Calculated properties

ordered Hf$_{0.5}$Ti$_{0.5}$O$_2$ (space group Pnc2), under biaxial strain of -2.4% in the (001) plane by GGA-PBEsol => volume 10.9 Å³ per atom